Simulation summary

NaLiBeS<sub>2</sub> (sodium lithium beryllium sulfide) in P3m1, No. 156 was studied in AFQMC on cohesion (against r2SCAN+rVV10), where its AFQMC correction to E<sub>coh</sub> equals -0.07 eV per atom. Na<sub>3</sub>MoN<sub>3</sub> (sodium molybdenum nitride) in Cmc2<sub>1</sub>, No. 36 was studied in AFQMC on cohesion (against r2SCAN), where its AFQMC correction to E<sub>coh</sub> equals 0.09 eV per atom. Within AFQMC on cohesion (against r2SCAN), chalcopyrite CuBS<sub>2</sub> is found to have an AFQMC correction to E<sub>coh</sub> of -0.01 eV per atom. Within AFQMC on cohesion (against r2SCAN+rVV10), chalcopyrite CuAlS2 in I-42d is found to have an AFQMC correction to E<sub>coh</sub> of -0.14 eV per atom.